Computed values

DFT-r2SCAN predicts that CaRh6SbAs3 in P-6m2 has a states at the Fermi level per eV per atom of its element (Ca 3d) of 0.19, a states at the Fermi level per eV per atom of its element (Rh 4d) of 0.62, a states at the Fermi level per eV per atom of its element (Sb 5s) of 0.017, a states at the Fermi level per eV per atom of its element (Sb 5p) of 0.18, a states at the Fermi level per eV per atom of its element (As 4s) of 0.031 and a states at the Fermi level per eV per atom of its element (As 4p) of 0.31.

DFT-r2SCAN predicts that HfRhPtGa in I-4m2 has a states at the Fermi level per eV per atom of its element (Hf 5d) of 0.13, a states at the Fermi level per eV per atom of its element (Rh 4d) of 0.13, a states at the Fermi level per eV per atom of its element (Pt 5d) of 0.076, a states at the Fermi level per eV per atom of its element (Ga 4s) of 0.002 and a states at the Fermi level per eV per atom of its element (Ga 4p) of 0.10.